First-principles data

HSE06 on r2SCAN geometries run on amorphous In-Ga-Zn oxide (In:Ga:Zn = 2:2:1), In atom (with a share of the trapped electrons; neighbours O at 2.15, 2.21, 2.23, 2.24 and 2.30 Å; nearest metal In at 2.90 Å; 4.12 Å from the defect) at interstitial H (charge -1; as a hydroxyl; nearest metals In at 2.6 Å, In at 2.6 Å, In at 2.7 Å, Ga at 2.8 Å and In at 2.8 Å) (remark: such values missed their lab check, which had only other elements; a learned potential made the glass; it may ionize in a larger cell; metals trap two of the electrons, and in HSE06 such forms are almost never as stable as charge +1) finished: ¹¹⁵In C_Q = 112 MHz, EFG asymmetry parameter η = 0.68
HSE06 on r2SCAN geometries run on amorphous In-Ga-O with In:Ga = 3:1, In atom (bonded to 5 O; 3.71 Å from the defect) at an O vacancy (charge 0; the missing O was bonded to 1 In and 2 Ga; nearest metals Ga at 2.0 Å, In at 2.0 Å, Ga at 2.7 Å, Ga at 3.2 Å and In at 3.5 Å) (remark: such values missed their lab check, which had only other elements; a learned potential made the glass) finished: ¹¹⁵In C_Q = 316 MHz
HSE06 on r2SCAN geometries run on amorphous In-Ga-Zn-O (In:Ga:Zn = 10:1:1), In atom (bonded to 5 O; to 6 O without the defect; 2.83 Å from the defect) at an O vacancy holding two H (charge +2; as one H on metal and a hydroxyl; the missing O was bonded to 3 In and 1 Zn; nearest metals In at 1.9 Å, In at 2.3 Å, Zn at 2.6 Å, In at 2.8 Å and In at 3.4 Å) (remark: such values missed their lab check, which had only other elements; a learned potential made the glass) finished: ¹¹⁵In C_Q = -316 MHz
LAK on r2SCAN geometries run on amorphous In2O3 (a-In2O3), In atom (neighbours O at 2.02, 2.10, 2.14 and 2.22 Å; H at 1.82 Å; nearest metal In at 3.23 Å; 1.82 Å from the defect) at interstitial H (charge -1; as H on metal; nearest metals In at 1.8 Å, In at 1.9 Å, In at 3.2 Å, In at 3.3 Å and In at 3.4 Å) (remark: such values missed their lab check, which had only other elements; a learned potential made the glass; usually not the lowest form at this charge; includes a lasting rearrangement of the glass) finished: ¹¹⁵In C_Q = 280 MHz, EFG asymmetry parameter η = 0.30